{"formula": "SiSeI2", "sg": "C2/m", "xc": "rev-vdW-DF2", "density ρ [g/cm3]": 4.779, "⟨d_NN⟩ [Å]": 2.531, "length of lattice vector a [Å]": 15.08, "unit-cell parameter b [Å]": 3.593, "c lattice constant [Å]": 10.46, "lattice parameter β (conventional cell) [°]": 117.7}
{"formula": "ZnSe", "sg": "P63mc", "case": "on the lattice of ZnS", "xc": "PET-OMAD-S (machine-learned potential)", "elastic stiffness c44 [GPa]": 20.14}